{"compound": "MAX-phase Ta2GaC (10-11)", "system": "slab: large", "method": "BEEF-vdW, on RPBE's structures", "E_ads(H) from BEEF-vdW [eV]": -1.40}
{"compound": "BiSb3S6 (010)", "space_group": "Pmc21", "method": "band alignment in G0W0 (on r2SCAN's bands)", "E_vac − E_VBM at the G0W0 level [eV]": 6.85, "E_vac − E_CBM (G_0W_0) [eV]": 5.02}
{"compound": "Ru3Ge7", "space_group": "Im-3m", "system": "(111) surface", "method": "r2SCAN", "surface energy [J m⁻²]": 1.1}
{"compound": "PdAsS", "space_group": "P213", "method": "r2SCAN", "magnetic moment [μB per atom]": 0.0}
{"compound": "zinc aluminate spinel", "method": "r2SCAN", "clamped-ion permittivity ε∞ computed with the r2SCAN functional": 3.22}
{"compound": "ordered Hg0.25Zn0.75Te", "space_group": "P-43m", "method": "r2SCAN+rVV10", "shear modulus μ [GPa]": 21, "Young's modulus (Y) [GPa]": 55}
{"compound": "GeAs4Te8", "space_group": "F-43m", "method": "HSE06", "theoretical lowest direct bandgap [eV]": 0.83, "bandgap calculated with spin–orbit coupling (SOC) [eV]": 0.24}
{"compound": "K2Sn2S3", "space_group": "I213", "method": "r2SCAN+rVV10", "crystal density [g/cm³]": 3.13, "E_compound − E_competing phases [meV atom⁻¹]": 46, "atomization energy per atom [eV per atom]": 3.49}